Calculated properties

r2SCAN meta-GGA gives a Ga atom (neighbours O at 1.82, 1.85, 1.88 and 1.88 Å; nearest metal Ga at 2.90 Å; 3.18 Å from the defect) at an O vacancy with one H 2.5 Å away (charge 0; as H on metal; the missing O was bonded to 3 Ga; the metals nearest to the vacant site are Ga at 1.8 Å, Ga at 1.8 Å, Ga at 2.5 Å, Ga at 3.1 Å and Ga at 3.4 Å) in amorphous Ga2O3 (remark: not checked against measurements; a learned potential made the glass; this method's Ga and In couplings were 30 to 70% too small in two measured radicals; the isotropic part lacks core polarization; this form is never the stable one in HSE06) a ⁶⁹Ga isotropic hyperfine coupling constant of 94.0 MHz, a smallest-magnitude principal value of the ⁶⁹Ga hyperfine tensor of 90.0 MHz, an intermediate-magnitude principal value of the ⁶⁹Ga hyperfine tensor of 90.0 MHz and a largest-magnitude principal component of the gallium-69 hyperfine interaction of 102 MHz.